{"formula": "rhombohedral perovskite LaAlO₃", "case": "pair made of fluorine at the oxygen position and a vacancy on the lanthanum sublattice, most stable configuration of each charge state", "xc": "HSEsol", "remark": "rough, as the host's stress is far from linear; the supercell may bias an open shell's anisotropy; not checked against measurements", "lowest eigenvalue of the elastic dipole tensor in charge state -1, with the Fermi level at the VBM (positive for lattice expansion) [eV]": -3.9, "intermediate principal double-force moment of the defect (elastic dipole, positive = expansive), charge -1, Fermi level at the top of the valence band [eV]": -0.1, "elastic dipole tensor, max. principal value (q = -1, E_F at VBM, > 0 for expansion) [eV]": 2.9}
{"formula": "the reaction IrCp(CO)2* + O* → Ir(cyclo[CCHCHCHCH])(CO)2* + OH* on Ir(111) precovered with 5.0 O per nm²", "case": "1.61 nm² cell", "xc": "harmonic transition-state theory on RPBE//rev-vdW-DF2", "remark": "an adsorbate's ring lies on the surface, and has nearly left its metal; may be too fast, as any rise to the separated fragments isn't counted", "log10 of the forward rate coefficient in s⁻¹ per surface site at 200 °C, for unit coverages of the reactants": 4.8, "log10 of the forward rate coefficient in s⁻¹ per surface site at 300 °C, for unit coverages of the reactants": 6.4, "log10 of the forward rate coefficient in s⁻¹ per surface site at 400 °C, for unit coverages of the reactants": 7.5}
{"formula": "NaCl", "sg": "Fm3̄m", "case": "tensile loading in the [110] direction, uniaxial stress state", "xc": "DFT-r2SCAN", "bond distance r_Na–Cl (bond with the largest elongation, ε_tensile = 0%) [Å]": 2.799, "bond distance r_Na–Cl (bond with the largest elongation, ε_tensile = 1%) [Å]": 2.807, "bond distance r_Na–Cl (bond with the largest elongation, ε_tensile = 2.5%) [Å]": 2.821, "bond distance r_Na–Cl (bond with the largest elongation, ε_tensile = 5%) [Å]": 2.846, "bond distance r_Na–Cl (bond with the largest elongation, ε_tensile = 7.5%) [Å]": 2.871, "bond distance r_Na–Cl (bond with the largest elongation, ε_tensile = 10%) [Å]": 2.900}
{"formula": "bare TiN(100)", "case": "one impact of a neutral 25 eV O atom, incident along the normal, aimed at a point 0.1 Å from the highest Ti atom, on a line that passes 0.10 Å from Ti 0.2 Å below the top and 0.10 Å from N 2.2 Å below the top, slab at 0 K, depths below the host's highest atom, negative above it", "xc": "r2SCAN molecular dynamics", "remark": "the pseudopotentials make the closest collision's repulsion too high; one trajectory, not a mean", "kinetic energy of the target slab 23.7 fs into the simulation [eV]": 9.94, "kinetic energy of the target slab 65.3 fs into the simulation [eV]": 6.73, "kinetic energy of the target slab 148.9 fs into the simulation [eV]": 6.42}
{"formula": "a free-standing (111) film of 6 cation layers cut from monoclinic (P21/c) HfO2", "case": "bare, doped with 1 La for Hf and 1 interstitial H per 49 Å² cell, dopants in the middle layers", "xc": "one-shot HSE06 on r2SCAN+rVV10 orbitals and geometries", "remark": "not checked against measurements", "energy of solution of hexagonal La₂O₃ with uptake of H₂O and formation of monoclinic HfO₂ [eV per La]": 1.079}
{"formula": "pristine Si(100) in the p(2×2) buckled-dimer reconstruction after an uptake of 6.8 H atoms nm⁻²", "case": "recoil ejection of H from the surface, primary knock-on atom H in the topmost position, 1 H–Si bond to the slab, directed along the normal toward vacuum, 1.18 nm² cell, 0 K", "xc": "r2SCAN molecular dynamics", "remark": "not checked against measurements", "estimated outward kinetic energy E_k retained by the hydrogen atom after ejection by a recoil of 3.707 eV [eV]": 0.09, "estimated outward kinetic energy E_k retained by the hydrogen atom after ejection by a recoil of 5.21 eV [eV]": 1.64}
{"formula": "Si₃₂P₄O₇₄ model of phosphosilicate glass with one phosphorus atom per eight silicon atoms", "case": "reaction Si-O + CH3OH → Si-OCH3 + H-O of one molecule with one Si-O bond, minimum from a search over such bonds", "xc": "r2SCAN on r2SCAN+rVV10 geometries", "remark": "the same calculation in r2SCAN+rVV10 missed its lab check on reaction energies; the glass is a bond-switching model", "overall reaction energy from the free gas molecule and guest-free glass to the product (negative if downhill) [eV]": -0.32}
{"formula": "Mo", "sg": "Im-3m", "case": "cleavage through a sheet of Zn on Mo sites in the (100) plane, 2.52 Zn per nm² or 1 per 4 primitive cells of the plane, neutral cell, cut between atomic planes 1.58 Å apart", "xc": "DFT-r2SCAN", "remark": "r2SCAN probably overstates the clean faces' magnetism", "maximum atomic moment m_max at a rigid cleavage opening of 2.2 Å [μB]": 0.94, "largest site magnetic moment with the two halves moved rigidly far apart [μB]": 1.08}
{"formula": "m-HfO₂(001)/a-SiO₂ heterostructure", "case": "Si atom (bonded to 3 O at 1.62 to 1.66 Å and 1 Si at 2.36 Å; 1.6 Å from the defect's centre; 2.9 Å into the amorphous SiO2 from the interface) at an O vacancy (charge 0; 2.0 Å into the amorphous SiO2 from the interface) in a stack", "xc": "PBEsol ΔSCF on HSE06 geometries", "remark": "atoms' shifts narrowly missed their lab check; one small model of the interface; the frozen core made Si's shifts 12% too large in test molecules", "Si 2p core-level shift (CLS) referenced to the same atom in the defect-free cell [eV]": -1.01, "initial-state contribution to the Si 2p core-level shift relative to the same atom without the defect [eV]": -0.49, "Si 2p chemical shift due to final-state effects, relative to the same atom in the defect-free system [eV]": -0.52}
{"formula": "aqueous-phase silicon–nitrogen bond hydrolysis assisted by H₃PO₄ in silicon nitride modeled as the Si(NHSiH₃)₂F-NHSiH₃ cluster", "case": "3 added explicit waters, c(etchant) = 1 mol/L, along the associative path", "xc": "r2SCAN-D4/SMD//B3LYP-D4", "remark": "this method missed its lab check", "ΔG of TS2 vs. separated reactants (H transfer, 25 °C) [kJ mol⁻¹]": 26.2, "ΔG of the second intermediate vs. separated reactants (adduct, 25 °C) [kJ mol⁻¹]": 5.3}
{"formula": "ZrC", "sg": "Fm3̄m", "case": "Ni impurity, rich limits from the elemental reference phases or the onset of spontaneous vacancy formation, neglecting secondary compound phases", "xc": "RPBE on r2SCAN geometries", "remark": "not checked against measurements", "activation energy for interstitial diffusion at equilibrium under Zr-rich conditions, referenced to the most stable site [eV]": 3.29, "activation energy for interstitial diffusion at equilibrium under C-rich conditions, referenced to the most stable site [eV]": 2.41}
{"formula": "surface reaction cyclo[CH(SiCl₂)CHCHCHCH]* → (C5H5)* + SiCl₂* over the Si-terminated (110) plane of Mo₅Si₃", "xc": "harmonic transition-state theory on rev-vdW-DF2", "remark": "this method missed its lab check on barriers", "lg(k_fwd/s⁻¹) at 200 °C": 3.8, "lg(k_fwd/s⁻¹) at 300 °C": 5.5, "lg(k_fwd/s⁻¹) at 400 °C": 6.7, "log10 of the reverse rate constant in s⁻¹ at 300 °C, per site at unit coverages": 7.3}